DFT results

[ωB97X-D3(BJ)] gas-phase oxidative addition Mo(EtCp)2 + H2 → MoH2(EtCp)2: Hirshfeld charge of Mo in the first reactant = 0.36 e, length of the reacting H–H bond in the second reactant = 0.76 angstrom, MBO(H–H) for the reacting bond in the second reactant = 1.00
[ωB97X-D3(BJ)] the gas-phase oxidative addition MoBr4 + CH3OH → MoH(CH3O)Br4: Hirshfeld charge of Mo in the first reactant = 0.49 e, length of the oxygen–hydrogen bond that reacts in the second reactant = 0.96 angstrom, MBO(O–H) for the reacting bond in the second reactant = 0.98, q_Hirshfeld(O) in reactant 2 = -0.26 e